LAK with a full core hole on r2SCAN geometries run on amorphous oxide with a metal composition of In:Ga:Zn = 1:4:1, O atom (neighbours Ga at 1.84 Å (which has 4 O), In at 2.03 Å (5 O), Zn at 2.07 Å (5 O)), quenched structure 1, no defects, broadening of 1 eV, energy axis shifted so the ZnO peak matches experiment (remark: such values missed their lab check; a learned potential made the glass) finished: leading-edge position of the O K-edge XAS at σ_abs = 0.25 Mb = 532.10 eV, centroid energy of the O K-edge absorption spectrum between 528 and 548 eV = 538.74 eV, O K-edge XANES peak energy (peak 1 of 3) = 533.9 eV, O K-edge absorption peak energy (2nd of 3 peaks) = 536.2 eV, energy position of peak 3 of 3 in the O K-edge absorption spectrum = 538.4 eV
r2SCAN with a full core hole run on amorphous oxide with a metal composition of In:Ga:Zn = 3:2:1, O atom (neighbours Ga at 1.92 Å (which has 4 O), Ga at 1.96 Å (4 O), Ga at 1.97 Å (4 O), In at 2.45 Å (6 O); 2.22 Å from the defect) at an O vacancy (charge +2; the missing O was bonded to 1 In and 2 Ga; nearest metals Ga at 1.9 Å, Ga at 2.1 Å, In at 2.1 Å, In at 3.3 Å and Ga at 3.5 Å), convolved with a 1 eV broadening function, energies calibrated on the observed peak of ZnO (remark: such values missed their lab check; a learned potential made the glass; includes a lasting rearrangement of the glass) finished: leading-edge position of the O K-edge XAS at σ_abs = 0.25 Mb = 532.68 eV, centroid energy of the O K-edge absorption spectrum between 528 and 548 eV = 538.63 eV, O K-edge XANES peak energy (peak 1 of 4) = 534.6 eV, O K-edge absorption peak energy (2nd of 4 peaks) = 537.0 eV, energy position of peak 3 of 4 in the O K-edge absorption spectrum = 543.1 eV, O K-edge XAS peak position (4th of 4 peaks) = 545.8 eV
r2SCAN with half a core hole run on amorphous oxide with a metal composition of In:Ga:Zn = 5:1:3, O atom (neighbours Zn at 1.99 Å (which has 3 O), In at 2.13 Å (5 O), In at 2.25 Å (6 O), In at 2.41 Å (5 O); 2.51 Å from the defect) at an O vacancy (charge 0; the missing O was bonded to 2 In and 2 Zn; nearest metals Zn at 1.6 Å, Zn at 1.7 Å, In at 2.0 Å, In at 2.3 Å and Ga at 3.3 Å), convolved with a 1 eV broadening function, energies calibrated on the observed peak of ZnO (remark: such values missed their lab check; a learned potential made the glass; the structure isn't a minimum in HSE06) finished: leading-edge position of the O K-edge XAS at σ_abs = 0.25 Mb = 530.35 eV, centroid energy of the O K-edge absorption spectrum between 528 and 548 eV = 538.16 eV, O K-edge XANES peak energy (peak 1 of 2) = 532.8 eV, O K-edge absorption peak energy (2nd of 2 peaks) = 538.7 eV
r2SCAN with a full core hole run on amorphous oxide with a metal composition of In:Ga:Zn = 1:3:2, O atom (neighbours Ga at 1.87 Å (which has 4 O), Zn at 2.13 Å (5 O), Ga at 2.19 Å (5 O), In at 2.26 Å (6 O); 2.6 Å from the defect) at an O vacancy (charge +2; the missing O was bonded to 1 In and 2 Ga; nearest metals In at 2.2 Å, Ga at 2.4 Å, Ga at 2.8 Å, Ga at 2.9 Å and Zn at 3.0 Å), convolved with a 1 eV broadening function, energies calibrated on the observed peak of ZnO (remark: such values missed their lab check; a learned potential made the glass) finished: leading-edge position of the O K-edge XAS at σ_abs = 0.25 Mb = 531.89 eV, centroid energy of the O K-edge absorption spectrum between 528 and 548 eV = 538.75 eV, O K-edge XANES peak energy (peak 1 of 5) = 533.3 eV, O K-edge absorption peak energy (2nd of 5 peaks) = 537.3 eV, energy position of peak 3 of 5 in the O K-edge absorption spectrum = 540.7 eV, O K-edge XAS peak position (4th of 5 peaks) = 543.0 eV
LAK with a full core hole on r2SCAN geometries run on amorphous oxide with a metal composition of In:Ga:Zn = 5:1:6, O atom (neighbours Zn at 1.96 Å (which has 4 O), Zn at 1.98 Å (4 O), Zn at 2.01 Å (5 O), In at 2.13 Å (5 O)), quenched structure 6, no defects, broadening of 1 eV, energy axis shifted so the ZnO peak matches experiment (remark: such values missed their lab check; a learned potential made the glass) finished: leading-edge position of the O K-edge XAS at σ_abs = 0.25 Mb = 532.03 eV, centroid energy of the O K-edge absorption spectrum between 528 and 548 eV = 538.42 eV, O K-edge XANES peak energy (peak 1 of 2) = 534.5 eV, O K-edge absorption peak energy (2nd of 2 peaks) = 537.2 eV
r2SCAN with half a core hole run on amorphous InGaZnO4 with a low mass density of 5.24 g cm⁻³, O atom (neighbours Ga at 1.84 Å (which has 4 O), Ga at 1.97 Å (5 O), Zn at 2.03 Å (5 O), In at 2.64 Å (5 O); 2.25 Å from the defect) at an O vacancy (charge +2; the missing O was bonded to 1 In and 2 Ga; nearest metals Ga at 2.0 Å, In at 2.6 Å, Zn at 2.8 Å, Ga at 2.8 Å and Ga at 3.2 Å), convolved with a 1 eV broadening function, energies calibrated on the observed peak of ZnO (remark: such values missed their lab check; a learned potential made the glass; includes a lasting rearrangement of the glass) finished: leading-edge position of the O K-edge XAS at σ_abs = 0.25 Mb = 532.31 eV, centroid energy of the O K-edge absorption spectrum between 528 and 548 eV = 539.11 eV, O K-edge XANES peak energy (peak 1 of 3) = 534.2 eV, O K-edge absorption peak energy (2nd of 3 peaks) = 538.1 eV, energy position of peak 3 of 3 in the O K-edge absorption spectrum = 540.4 eV
r2SCAN with a full core hole run on amorphous ternary oxide containing indium and gallium in a mole ratio of 2 to 1, O atom (neighbours Ga at 1.90 Å (which has 5 O), Ga at 1.98 Å (6 O), In at 2.25 Å (6 O), In at 2.29 Å (6 O)), quenched structure 2, no defects, broadening of 1 eV, energy axis shifted so the ZnO peak matches experiment (remark: such values missed their lab check; a learned potential made the glass) finished: leading-edge position of the O K-edge XAS at σ_abs = 0.25 Mb = 532.47 eV, centroid energy of the O K-edge absorption spectrum between 528 and 548 eV = 538.65 eV, O K-edge XANES peak energy (peak 1 of 2) = 534.8 eV, O K-edge absorption peak energy (2nd of 2 peaks) = 539.3 eV
r2SCAN with a full core hole run on amorphous In-Ga oxide (In:Ga = 1:1), O atom (neighbours Ga at 1.89 Å (which has 5 O), Ga at 1.89 Å (5 O), In at 2.17 Å (6 O)), defect-free, quenched sample 8, 1 eV broadening, energy scale calibrated to ZnO's measured peak (remark: such values missed their lab check; a learned potential made the glass) finished: leading-edge position of the O K-edge XAS at σ_abs = 0.25 Mb = 531.79 eV, centroid energy of the O K-edge absorption spectrum between 528 and 548 eV = 538.92 eV, O K-edge XANES peak energy (peak 1 of 3) = 533.4 eV, O K-edge absorption peak energy (2nd of 3 peaks) = 536.9 eV, energy position of peak 3 of 3 in the O K-edge absorption spectrum = 541.2 eV
LAK with a full core hole on r2SCAN geometries run on amorphous In-Ga oxide (In:Ga = 1:5), O atom (neighbours Ga at 1.86 Å (which has 4 O), Ga at 2.03 Å (5 O), Ga at 2.13 Å (5 O), Ga at 2.17 Å (5 O)), defect-free, quenched sample 1, 1 eV broadening, energy scale calibrated to ZnO's measured peak (remark: such values missed their lab check; a learned potential made the glass) finished: leading-edge position of the O K-edge XAS at σ_abs = 0.25 Mb = 532.75 eV, centroid energy of the O K-edge absorption spectrum between 528 and 548 eV = 538.70 eV, O K-edge XANES peak energy (peak 1 of 4) = 534.5 eV, O K-edge absorption peak energy (2nd of 4 peaks) = 538.3 eV, energy position of peak 3 of 4 in the O K-edge absorption spectrum = 540.8 eV, O K-edge XAS peak position (4th of 4 peaks) = 545.8 eV
LAK with a full core hole on r2SCAN geometries run on amorphous oxide with a metal composition of In:Ga:Zn = 2:3:1, O atom (neighbours Zn at 1.89 Å (which has 4 O), In at 2.04 Å (4 O), In at 2.20 Å (6 O)), quenched structure 3, no defects, broadening of 1 eV, energy axis shifted so the ZnO peak matches experiment (remark: such values missed their lab check; a learned potential made the glass) finished: leading-edge position of the O K-edge XAS at σ_abs = 0.25 Mb = 530.43 eV, centroid energy of the O K-edge absorption spectrum between 528 and 548 eV = 538.40 eV, O K-edge XANES peak energy (peak 1 of 3) = 532.4 eV, O K-edge absorption peak energy (2nd of 3 peaks) = 537.7 eV, energy position of peak 3 of 3 in the O K-edge absorption spectrum = 542.3 eV
r2SCAN with half a core hole run on amorphous oxide with a metal composition of In:Ga:Zn = 1:3:6, O atom (neighbours Zn at 1.98 Å (which has 4 O), Zn at 1.99 Å (4 O), Zn at 2.01 Å (4 O), In at 2.18 Å (3 O); 1.54 Å from the defect) at an O vacancy (charge 0; the missing O was bonded to 1 In, 1 Ga and 2 Zn; nearest metals In at 1.6 Å, Ga at 1.9 Å, Zn at 2.1 Å, Zn at 2.1 Å and Zn at 3.5 Å), convolved with a 1 eV broadening function, energies calibrated on the observed peak of ZnO (remark: such values missed their lab check; a learned potential made the glass) finished: leading-edge position of the O K-edge XAS at σ_abs = 0.25 Mb = 531.58 eV, centroid energy of the O K-edge absorption spectrum between 528 and 548 eV = 538.67 eV, O K-edge XANES peak energy (peak 1 of 3) = 535.2 eV, O K-edge absorption peak energy (2nd of 3 peaks) = 541.7 eV, energy position of peak 3 of 3 in the O K-edge absorption spectrum = 544.3 eV
r2SCAN with half a core hole run on amorphous ternary oxide containing gallium and zinc in a mole ratio of 2 to 1, O atom (neighbours Ga at 1.86 Å (which has 4 O), Ga at 1.89 Å (4 O), Ga at 1.95 Å (3 O); 3.18 Å from the defect) at an O vacancy (charge 0; the missing O was bonded to 2 Ga and 1 Zn; nearest metals Zn at 1.6 Å, Ga at 1.7 Å, Ga at 2.4 Å, Ga at 3.1 Å and Ga at 3.2 Å), convolved with a 1 eV broadening function, energies calibrated on the observed peak of ZnO (remark: such values missed their lab check; a learned potential made the glass) finished: leading-edge position of the O K-edge XAS at σ_abs = 0.25 Mb = 532.73 eV, centroid energy of the O K-edge absorption spectrum between 528 and 548 eV = 539.03 eV, O K-edge XANES peak energy (peak 1 of 2) = 537.3 eV, O K-edge absorption peak energy (2nd of 2 peaks) = 544.5 eV
r2SCAN with a full core hole run on amorphous ternary oxide containing gallium and zinc in a mole ratio of 1 to 5, O atom (of a hydroxyl; neighbours Ga at 1.93 Å (which has 4 O), Zn at 2.07 Å (4 O), Zn at 2.31 Å (5 O); H at 0.969 Å; 0.97 Å from the defect) at interstitial H (charge +1; as a hydroxyl; nearest metals Ga at 2.5 Å, Zn at 2.6 Å, Zn at 2.9 Å, Zn at 2.9 Å and Zn at 3.0 Å), convolved with a 1 eV broadening function, energies calibrated on the observed peak of ZnO (remark: such values missed their lab check; a learned potential made the glass) finished: leading-edge position of the O K-edge XAS at σ_abs = 0.25 Mb = 533.86 eV, centroid energy of the O K-edge absorption spectrum between 528 and 548 eV = 539.40 eV, O K-edge XANES peak energy (peak 1 of 2) = 535.8 eV, O K-edge absorption peak energy (2nd of 2 peaks) = 541.3 eV
r2SCAN with half a core hole run on amorphous ternary oxide containing indium and zinc in a mole ratio of 1 to 3, O atom (neighbours Zn at 1.90 Å (which has 4 O), Zn at 1.94 Å (4 O), In at 2.11 Å (5 O), Zn at 2.44 Å (5 O)), quenched structure 7, no defects, broadening of 1 eV, energy axis shifted so the ZnO peak matches experiment (remark: such values missed their lab check; a learned potential made the glass) finished: leading-edge position of the O K-edge XAS at σ_abs = 0.25 Mb = 531.63 eV, centroid energy of the O K-edge absorption spectrum between 528 and 548 eV = 538.51 eV, O K-edge XANES peak energy (peak 1 of 4) = 533.1 eV, O K-edge absorption peak energy (2nd of 4 peaks) = 536.2 eV, energy position of peak 3 of 4 in the O K-edge absorption spectrum = 537.6 eV, O K-edge XAS peak position (4th of 4 peaks) = 542.1 eV
LAK with a full core hole on r2SCAN geometries run on amorphous ternary oxide containing gallium and zinc in a mole ratio of 5 to 1, O atom (neighbours Ga at 1.85 Å (which has 4 O), Ga at 1.85 Å (4 O), Zn at 1.99 Å (5 O)), quenched structure 6, no defects, broadening of 1 eV, energy axis shifted so the ZnO peak matches experiment (remark: such values missed their lab check; a learned potential made the glass) finished: leading-edge position of the O K-edge XAS at σ_abs = 0.25 Mb = 532.71 eV, centroid energy of the O K-edge absorption spectrum between 528 and 548 eV = 538.80 eV, O K-edge XANES peak energy (peak 1 of 3) = 534.3 eV, O K-edge absorption peak energy (2nd of 3 peaks) = 538.3 eV, energy position of peak 3 of 3 in the O K-edge absorption spectrum = 544.7 eV
r2SCAN with a full core hole run on amorphous oxide with a metal composition of In:Ga:Zn = 1:1:2, O atom (of those within 4 Å) whose 1s level changes most at an O vacancy (charge +2) (remark: such values missed their lab check; a learned potential made the glass; some sites aren't minima in HSE06; most sites include a lasting rearrangement of the glass) finished: photon energy at which the O K-edge absorption cross-section rises to 0.25 Mb (mean of 35 sites, 1 eV broadening, calibrated on the experimental ZnO peak) = 531.82 eV, photon energy at which the O K-edge absorption cross-section rises to 0.25 Mb (lowest of 35 sites, 1 eV broadening, calibrated on the experimental ZnO peak) = 530.62 eV, O K-edge onset (σ = 0.25 Mb, 1 eV broadening, calibrated to expt. ZnO peak, max. of 35 sites) = 532.76 eV, standard deviation (1σ) of the O K-edge absorption onset over 35 sites = 0.53 eV, ⟨E_onset⟩ of O K-edge XAS over the 3 sites bound to 1 Ga and 2 Zn (σ = 0.25 Mb, 1 eV smearing, energy scale set by the measured ZnO peak) = 531.77 eV, ⟨E_onset⟩ of O K-edge XAS over the 5 sites bound to 1 Ga and 3 Zn (σ = 0.25 Mb, 1 eV smearing, energy scale set by the measured ZnO peak) = 532.42 eV
r2SCAN with a full core hole run on amorphous oxide with a metal composition of In:Ga:Zn = 2:2:1, O atom (neighbours Ga at 1.83 Å (which has 4 O), Ga at 1.84 Å (4 O), In at 2.27 Å (6 O)), quenched structure 8, no defects, broadening of 1 eV, energy axis shifted so the ZnO peak matches experiment (remark: such values missed their lab check; a learned potential made the glass) finished: leading-edge position of the O K-edge XAS at σ_abs = 0.25 Mb = 532.07 eV, centroid energy of the O K-edge absorption spectrum between 528 and 548 eV = 538.80 eV, O K-edge XANES peak energy (peak 1 of 4) = 534.0 eV, O K-edge absorption peak energy (2nd of 4 peaks) = 536.2 eV, energy position of peak 3 of 4 in the O K-edge absorption spectrum = 538.6 eV, O K-edge XAS peak position (4th of 4 peaks) = 544.1 eV
r2SCAN with half a core hole run on amorphous ternary oxide containing indium and zinc in a mole ratio of 5 to 1, O atom (of a hydroxyl; neighbours In at 2.26 Å (which has 5 O), In at 2.26 Å (6 O), In at 2.30 Å (5 O); H at 1.020 Å; 1.02 Å from the defect) at interstitial H (charge +1; as a hydroxyl; nearest metals In at 2.6 Å, In at 2.6 Å, In at 2.6 Å, In at 2.8 Å and Zn at 2.8 Å), convolved with a 1 eV broadening function, energies calibrated on the observed peak of ZnO (remark: such values missed their lab check; a learned potential made the glass; includes a lasting rearrangement of the glass) finished: leading-edge position of the O K-edge XAS at σ_abs = 0.25 Mb = 532.68 eV, centroid energy of the O K-edge absorption spectrum between 528 and 548 eV = 539.75 eV, O K-edge XANES peak energy (peak 1 of 3) = 534.0 eV, O K-edge absorption peak energy (2nd of 3 peaks) = 537.2 eV, energy position of peak 3 of 3 in the O K-edge absorption spectrum = 540.4 eV
r2SCAN with half a core hole run on amorphous ternary oxide containing gallium and zinc in a mole ratio of 1 to 2, O atom (of a hydroxyl; neighbours Zn at 2.01 Å (which has 4 O), Zn at 2.04 Å (4 O), Zn at 2.05 Å (4 O); H at 0.969 Å; 0.97 Å from the defect) at interstitial H (charge +1; as a hydroxyl; nearest metals Zn at 2.4 Å, Zn at 2.5 Å, Zn at 2.6 Å, Zn at 3.2 Å and Zn at 3.2 Å), convolved with a 1 eV broadening function, energies calibrated on the observed peak of ZnO (remark: such values missed their lab check; a learned potential made the glass) finished: leading-edge position of the O K-edge XAS at σ_abs = 0.25 Mb = 534.20 eV, centroid energy of the O K-edge absorption spectrum between 528 and 548 eV = 540.32 eV, O K-edge XANES peak energy (peak 1 of 3) = 537.1 eV, O K-edge absorption peak energy (2nd of 3 peaks) = 540.7 eV, energy position of peak 3 of 3 in the O K-edge absorption spectrum = 543.9 eV
r2SCAN with half a core hole run on amorphous oxide with a metal composition of In:Ga:Zn = 1:2:1, mean spectrum of 64 random O atoms, free of defects, 1 eV spectral broadening, measured ZnO peak used as the energy calibration standard (remark: such values missed their lab check; a learned potential made the glass) finished: leading-edge position of the O K-edge XAS at σ_abs = 0.25 Mb = 532.14 eV, centroid energy of the O K-edge absorption spectrum between 528 and 548 eV = 538.96 eV, O K-edge XAS peak position (only peak) = 537.7 eV
r2SCAN with a full core hole run on amorphous Ga-Zn oxide (Ga:Zn = 1:1), mean spectrum of 64 random O atoms, defect-free, 1 eV broadening, energy scale calibrated to ZnO's measured peak (remark: such values missed their lab check; a learned potential made the glass) finished: leading-edge position of the O K-edge XAS at σ_abs = 0.25 Mb = 532.41 eV, centroid energy of the O K-edge absorption spectrum between 528 and 548 eV = 538.70 eV, O K-edge XAS peak position (only peak) = 534.8 eV
LAK with a full core hole on r2SCAN geometries run on amorphous In-Ga oxide (In:Ga = 3:1), O atom (neighbours Ga at 1.91 Å (which has 4 O), In at 2.25 Å (5 O), In at 2.26 Å (5 O), In at 2.53 Å (6 O); 3.18 Å from the defect) at an O vacancy (charge +2; the missing O was bonded to 2 In and 2 Ga; nearest metals Ga at 2.3 Å, In at 2.3 Å, Ga at 2.4 Å, In at 2.6 Å and Ga at 3.4 Å), 1 eV broadening, energy scale calibrated to ZnO's measured peak (remark: such values missed their lab check; a learned potential made the glass; includes a lasting rearrangement of the glass) finished: leading-edge position of the O K-edge XAS at σ_abs = 0.25 Mb = 531.77 eV, centroid energy of the O K-edge absorption spectrum between 528 and 548 eV = 537.81 eV, O K-edge XANES peak energy (peak 1 of 2) = 533.4 eV, O K-edge absorption peak energy (2nd of 2 peaks) = 538.0 eV
r2SCAN with a full core hole run on amorphous ternary oxide containing indium and gallium in a mole ratio of 1 to 2, O atom (neighbours In at 2.08 Å (which has 5 O), In at 2.09 Å (5 O), In at 2.15 Å (5 O)), quenched structure 3, no defects, broadening of 1 eV, energy axis shifted so the ZnO peak matches experiment (remark: such values missed their lab check; a learned potential made the glass) finished: leading-edge position of the O K-edge XAS at σ_abs = 0.25 Mb = 531.20 eV, centroid energy of the O K-edge absorption spectrum between 528 and 548 eV = 538.30 eV, O K-edge XANES peak energy (peak 1 of 4) = 532.5 eV, O K-edge absorption peak energy (2nd of 4 peaks) = 535.7 eV, energy position of peak 3 of 4 in the O K-edge absorption spectrum = 538.4 eV, O K-edge XAS peak position (4th of 4 peaks) = 544.2 eV
r2SCAN with half a core hole run on amorphous ternary oxide containing indium and zinc in a mole ratio of 2 to 1, O atom (neighbours Zn at 1.93 Å (which has 4 O), Zn at 2.02 Å (4 O), Zn at 2.06 Å (4 O), In at 2.14 Å (5 O)), quenched structure 8, no defects, broadening of 1 eV, energy axis shifted so the ZnO peak matches experiment (remark: such values missed their lab check; a learned potential made the glass) finished: leading-edge position of the O K-edge XAS at σ_abs = 0.25 Mb = 532.07 eV, centroid energy of the O K-edge absorption spectrum between 528 and 548 eV = 538.60 eV, O K-edge XANES peak energy (peak 1 of 3) = 535.2 eV, O K-edge absorption peak energy (2nd of 3 peaks) = 537.0 eV, energy position of peak 3 of 3 in the O K-edge absorption spectrum = 545.1 eV